First-principles data

Calculations on the (110) surface of tetragonal GaNaTe2 in I4/mcm, No. 140 with band alignment in G0W0 (on r²SCAN's bands) (remark: about 1.6 eV less on a face of like energy) yield a margin for making hydrogen at pH 7 by G0W0 of 0.54 eV.
Calculations on the (001) surface of scheelite-type TcKO4 with band alignment in G0W0 (on r²SCAN's bands) (remark: about 1.1 eV more on a face of like energy) yield a margin for making hydrogen at pH 7 by G0W0 of 1.01 eV and a limiting margin for splitting neutral water by G0W0 at the most stable face of 1.01 eV.